{"compound": "Hf2Co6B", "space_group": "P4/mmm", "system": "Zr substituting for Hf, 1 in 8", "method": "DFT-r2SCAN", "electronic DOS in a window of about ±0.4 eV centered on the Fermi energy [states/eV per atom]": 0.504, "spin polarisation near the Fermi level [%]": -69.54, "total spin moment per cell [Bohr magnetons]": 11.85, "maximum spin magnetic moment on a single atom [Bohr magnetons]": 0.900}
{"compound": "orthorhombic Al5AsSb4", "space_group": "Imm2", "system": "(100) surface, 6.4 Å thick layer", "method": "DFT-r2SCAN", "calculated direct gap Eg,dir [eV]": 0.579}